Q: What does r2SCAN give for Ba3MoO6 (C2/m, No. 12) (+1.5% biaxial (001) strain at constant perpendicular cell length)?
A: The lowest Γ-point phonon frequency excluding acoustic modes (imaginary reported as negative) is 57.44 cm⁻¹, the average high-frequency dielectric constant is 4.421 and the static refractive index n(0) averaged over directions is 2.103.